Within r²SCAN, the Si_C-O_C complex in 4H-carborundum (4H polytype, 0 charge state, C site with 4 Si neighbors at 1.89 Å) (remark: such values missed their lab check; the frozen core may make Si's shifts 10 to 20% too large) is found to have an initial-state Si 2p binding-energy shift from the perfect crystal (one atom 1.5 Å from the defect's centre) of -2.52 eV, an initial-state Si 2p binding-energy shift from the perfect crystal (one atom 1.8 Å from the defect's centre) of -0.70 eV, an initial-state Si 2p binding-energy shift from the perfect crystal (mean over 2 atoms 2.3 Å from the defect's centre) of 0.49 eV, an initial-state Si 2p binding-energy shift from the perfect crystal (one atom 2.6 Å from the defect's centre, the lower in value of 2 sorts there) of -0.57 eV, an initial-state Si 2p binding-energy shift from the perfect crystal (one atom 2.6 Å from the defect's centre, the higher in value of 2 sorts there) of -0.51 eV and an initial-state Si 2p binding-energy shift from the perfect crystal (one atom 3.0 Å from the defect's centre) of 0.08 eV.